Sc4Si7 in P-6m2 was studied in DFT (PBEsol), where its net moment equals 0.00 μB/atom.
CoFeAu2O4 in P2/m was studied in r2SCAN+U, where its net moment equals 0.00 μB/atom.
HgCdI4 in I-4 was studied in r2SCAN meta-GGA, where its net moment equals 0.00 μB/atom.
Within r2SCAN+rVV10, SrSn2Bi2 in R-3m is found to have a net moment of 0.00 μB/atom.
B1 cadmium telluride was studied in r2SCAN+rVV10, where its net moment equals 0.00 μB/atom.
CaYCu2O4 in I4/mmm was studied in r2SCAN meta-GGA, where its net moment equals 0.00 μB/atom.
Y2Re3In in P63/mmc was studied in r2SCAN meta-GGA, where its net moment equals 0.00 μB/atom.
Within r2SCAN+rVV10, B2 HfCo is found to have a net moment of 0.48 μB/atom.